## gallium vacancy in the vicinity of the interface between a pseudomorphic Al0.5Ga0.5N layer and GaN(0001), d = 1.0 Å from interface 1 into GaN, (0001) Ga-face of GaN abutting Al0.5Ga0.5N, NN: 4 N
HSE06 hybrid DFT results
remark: one site in one model; this method missed its lab check
ET,vert(0→-1) − EV(GaN): 1.85 eV
reorganisation energy released in charge state -1 after vertical charge transition from 0: 0.48 eV
ET,vert(-1→0) − EV(GaN): 0.85 eV
reorganisation energy released in charge state 0 after vertical charge transition from -1: 0.52 eV
ΔQ between the relaxed geometries of charge states 0 and -1: 1.7 amu^½ Å

## V_O near the SiO2/GaN(1-100) interface, 1.5 Å from interface 1 in a-SiO2, coordinated by 2 Si
HSE06 hybrid DFT results
remark: one site in one model; a metastable level; a nearby site is lower; a lower state of another sort isn't counted; this method missed its lab check; includes rebonding
ET,vert(+1→0) − EV(GaN): 3.22 eV
reorganisation energy released in charge state 0 after vertical charge transition from +1: 2.21 eV
ET,vert(0→+1) − EV(GaN): -0.08 eV
reorganisation energy released in charge state +1 after vertical charge transition from 0: 1.09 eV
ΔQ between the relaxed geometries of charge states +1 and 0: 8.5 amu^½ Å

## gallium vacancy in the vicinity of the interface between a pseudomorphic Al0.25Ga0.75N layer and GaN(0001), 3.5 Å into the Al0.25Ga0.75N from interface 2, the N-face (000-1) of GaN against Al0.25Ga0.75N, site bonded to 4 N
HSE06 hybrid DFT results
remark: one site in one model; a metastable level; the defect moves or rebonds away from this site; includes a wider rearrangement of the stack; a broken-symmetry spin state; this method missed its lab check; includes rebonding
ET,vert(+2→+1) − EV(GaN): 2.62 eV
reorganisation energy released in charge state +1 after vertical charge transition from +2: 2.11 eV
ΔQ between the relaxed geometries of charge states +2 and +1: 10.8 amu^½ Å

## Ga vacancy near the interface between HfO2 and GaN(0001), d = 6.1 Å from interface 1 into GaN, (0001) Ga-face of GaN abutting HfO2, NN: 4 N
HSE06 hybrid DFT results
remark: one site in one model; a metastable level; not converged with the cell's size; this method missed its lab check; includes rebonding
ET,vert(-2→-3) − EV(GaN): 2.79 eV
reorganisation energy released in charge state -3 after vertical charge transition from -2: 1.08 eV
ET,vert(-3→-2) − EV(GaN): 1.10 eV
reorganisation energy released in charge state -2 after vertical charge transition from -3: 0.61 eV
ΔQ between the relaxed geometries of charge states -2 and -3: 11.3 amu^½ Å